{"compound": "In-Zn-O in the amorphous phase (In:Zn at. ratio 1:5)", "system": "Zn atom (bonded to 4 O; 2.87 Å from the defect) at interstitial H (charge -1; as H on metal; nearest metals Zn at 1.6 Å, Zn at 1.7 Å, Zn at 2.9 Å, Zn at 3.2 Å and Zn at 3.2 Å)", "method": "DFT (r2SCAN)", "remark": "not checked against measurements; a learned potential made the glass; usually not the lowest form at this charge; includes a lasting rearrangement of the glass; without the cell's charged background, about 0.2 eV higher per unit of positive charge; with the core hole its sign may differ", "Zn 1s binding energy shift in the initial-state approximation, relative to the Zn mean in the pristine film [eV]": -0.69, "initial-state chemical shift of the Zn 1s XPS binding energy from the same atom's defect-free value [eV]": -0.44}
{"compound": "vanadium nitride", "space_group": "P-6m2", "system": "cadmium impurity atoms dissolved, rich limits from the elemental reference phases or the onset of spontaneous vacancy formation, neglecting secondary compound phases", "method": "RPBE on r²SCAN geometries", "remark": "not checked against measurements; a structure wasn't relaxed in its final electronic state", "V-rich equilibrium activation enthalpy of interstitial diffusion, with its most stable site as the zero of energy [eV]": 9.96, "N-rich equilibrium activation enthalpy of interstitial diffusion, with its most stable site as the zero of energy [eV]": 11.90}
{"compound": "Cl on N's site beside a vacancy of N in free-standing monolayer h-BN", "method": "dielectric-dependent range-separated hybrid r²SCAN", "remark": "the conduction band edge is a weakly bound state; such values missed their lab check", "(+2/+1) level's depth below the conduction band minimum [eV]": 7.86, "(+1/0) level's depth below the conduction band minimum [eV]": 5.25, "(0/-1) level's depth below the conduction band minimum [eV]": 2.83}
{"compound": "amorphous Ga-Zn oxide (Ga:Zn = 5:1)", "system": "O atom (bonded to 2 Ga and 1 Zn; 2.53 Å from the defect) at an O vacancy holding two H (charge 0; as two H on metals; the missing O was bonded to 3 Ga; nearest metals Ga at 1.8 Å, Ga at 2.1 Å, Ga at 2.2 Å, Ga at 3.1 Å and Zn at 3.4 Å)", "method": "DFT (r2SCAN)", "remark": "not checked against measurements; a learned potential made the glass; with the core hole its sign may differ", "O 1s binding energy shift in the initial-state approximation, relative to the O mean in the pristine film [eV]": 0.03, "initial-state chemical shift of the O 1s XPS binding energy from the same atom's defect-free value [eV]": -0.22}
{"compound": "RhF6* → RhF5* + F* on Si-terminated RhSi(011) (MnP type, b < a < c) with 12.6 H nm⁻² preadsorbed", "system": "supercell area of 1.58 nm²", "method": "RPBE//rev-vdW-DF2", "coverage-induced shift of the transition-state energy from its clean-surface value, both relative to the gas phase [eV]": 1.15}
{"compound": "subsurface P migration toward the (111) surface of Ir", "system": "1.7 P/nm², subsurface (2.15–4.3 Å) → surface, most stable sites", "method": "r²SCAN+rVV10 on rescaled rev-vdW-DF2 geometries", "remark": "not checked against measurements; a host atom moved far off its site; a lower minimum on the inner side makes the barrier from there higher; the saddle leads to a state with a displaced host atom; not the effective barrier, as the route passes a lower minimum that would trap the atom", "transition-state energy relative to the initial state, excluding zero-point energy [eV]": 0.48}
{"compound": "4H-SiC (P63mc) with S on 1.56% of the C sites (7.6×10²⁰ cm⁻³)", "system": "periodic array of neutral dopants, site beside 4 Si (hexagonal), at the undoped r2SCAN lattice, site symmetry m, no spin-orbit coupling", "method": "DFT (r2SCAN)", "remark": "not checked against measurements; another form is close in energy, and other methods may prefer it", "host-core-aligned shift of the valence band maximum (VBM) with doping [eV]": -0.028, "spectral weight retained by the valence band edge [%]": 97, "percentage contribution of sulfur to the valence band maximum (VBM) [%]": 1.3, "E_C(doped) − E_C(undoped) with the host cores aligned [eV]": -0.041, "conduction-band-edge spectral weight after doping [%]": 75, "projection of the CBM state onto S [%]": 1.8}
{"compound": "fluorinated m-ZrO2(-111), F areal density 18.0 × 10¹⁴ cm⁻²", "system": "reaction Zr* + 4 F* + 4 Si(CH3)3(OCH3)(g) → Zr vacancy + Zr(OCH3)4(g) + 4 SiF(CH3)3(g) at a top Zr atom (originally bonded to 6 F; already out on the surface, 6.4 Å from its lattice site), after surface restructuring, in a cell of 1.33 nm²", "method": "rev-vdW-DF2//r²SCAN+rVV10", "remark": "r2SCAN+rVV10 missed its lab check on which materials etch; the surface has many rebuilt forms, and lower ones may exist; the surface is metastable, as it has a lower form", "overall energy of reaction per atom etched [eV]": 1.81}
{"compound": "hafnon (hafnium silicate)", "system": "H_i-Ti_Hf complex, charge 0, spin 1/2, about C1 symmetry, nucleus: O with 1 Si at 1.62 Å, 1 Hf at 2.11 Å and 1 Ti at 2.17 Å, 2.17 Å from the atom with the most spin", "method": "r²SCAN on HSE06 geometries", "site spin magnetisation (Voronoi-cell integration) [electrons]": -0.002}
{"compound": "(111) face of silicon in which each topmost atom carries one OH", "system": "surface O atom (bonded to H and Si, and to Zr of the adsorbate; donating an H bond to Cl; level with the adsorbate-free surface's top heavy atom) beside reacted ZrCl4 (split into Cl3Zr (on O) and Cl (with no bond to the surface)), surface coverage 0.87 nm⁻²", "method": "PBEsol ΔSCF on r²SCAN+rVV10 geometries", "remark": "its lab check passed, but had no case like this; an idealized termination; other products may be lower", "O 1s binding energy (referenced to the vacuum level of the adsorbate-free surface, calibrated to one measured line) [eV]": 536.38}
{"compound": "monoclinic gallium oxide", "system": "P_O defect, charge -1, at a 3-fold site of O, Cs symmetry, atom: the defect's P, with 5 Ga as neighbours", "method": "DFT (r2SCAN)", "on-site IFC along the stiffest principal axis (rest of the lattice fixed) [eV/Å²]": 25.8, "intermediate principal value of the onsite force-constant tensor Φ_ii (all other atoms clamped) [eV/Å²]": 15.8, "minimum principal value of the onsite force-constant tensor Φ_ii (all other atoms clamped) [eV/Å²]": 14.0}
{"compound": "amorphous mixed oxide of indium, gallium and zinc in the atomic proportions 2:3:1", "system": "In atom (neighbours O at 2.11, 2.13, 2.14, 2.18 and 2.23 Å; nearest metal Ga at 2.95 Å; 4.95 Å from the defect) at an O vacancy with one H 2.3 Å away (charge 0; as H on metal; the missing O was bonded to 2 Ga and 1 Zn; the metals nearest to the vacant site are Ga at 1.6 Å, Zn at 2.6 Å, Ga at 2.9 Å, Zn at 3.4 Å and Ga at 3.4 Å)", "method": "LAK on r²SCAN geometries", "remark": "a learned potential made the glass; this form is never the stable one in HSE06", "s-channel spin population in the atom's projector augmented-wave sphere [electrons]": 0.009, "on-site p spin magnetisation within the PAW radius [electrons]": 0.004, "atomic d spin population ρ_d within the PAW radius [electrons]": 0.001}